* hafnium boride Hf₃B [No. 86]: r2SCAN formation energy per atom -0.24 eV atom⁻¹
* Ba2Sr2MnFeTa2O12 [C2/m]: r2SCAN magnetic moment 0.00 μB per atom
* Ti₃CrRu₈GaGe₃ [No. 221]: r2SCAN B0 246 GPa
* strontium gallium telluride Sr₂Ga₂Te₅ [No. 61]: r2SCAN calculated density 5.22 g/cm3, formation energy with respect to competing phases 31 meV/atom, cohesive energy 3.41 eV atom⁻¹